BaPb3, (0001) film, about 14 Å thick, with Sb for the outermost Pb; HSE; theoretical E_gap 0.00 eV
Co3Si, thin film exposing the (100) face, ~8 Å thick, outermost Co replaced by Fe; GGA-PBEsol; theoretical E_gap 0.00 eV
Sc4Co2Au (R-3m, #166); HSE; theoretical E_gap 0.00 eV
ScNi2Al2 (P4/nmm, #129), (100) facet, slab thickness = 7.6 Å; HSE12s; theoretical E_gap 0.00 eV
ordered Mg0.25Zn0.75O, thin film exposing the (100) face, ~11 Å thick, outermost Zn replaced by Cu; HSE (remark: doubtful); theoretical E_gap 0.46 eV
BiSb3Se2Te4 (Pm, #6); r2SCAN0; theoretical E_gap 1.00 eV
FrAgF5 (C2/m, #12); HISS; theoretical E_gap 0.00 eV
CsZnInP2 (C2/m), (010) surface, 6.2 Å film; HSE; theoretical E_gap 0.58 eV
La2OS2 (Cmc21, #36); r2SCAN+D4; theoretical E_gap 2.49 eV
RuIn3, thin film exposing the (100) face, ~10 Å thick, outermost In replaced by Tl; HSE; theoretical E_gap 0.00 eV
YTlSSe (P63mc), (11-20) surface, 10.1 Å film; HSE; theoretical E_gap 2.44 eV
Sr3PbSb2O (I4mm, #107); r²SCAN; theoretical E_gap 1.06 eV
CaRuP (P4/nmm, #129), (101) facet, slab thickness = 10.4 Å; HSE12; theoretical E_gap 0.00 eV
TiCu2 (Cmcm, #63), (100) facet, slab thickness = 15.7 Å; r2SCAN+D3(BJ)-ATM; theoretical E_gap 0.00 eV
Na2Cu2ZrS4 (C2/m, #12); SCAN+rVV10; theoretical E_gap 0.21 eV
La6AgGa (I4/mmm, #139), (100) facet, slab thickness = 8.0 Å; HSE; theoretical E_gap 0.00 eV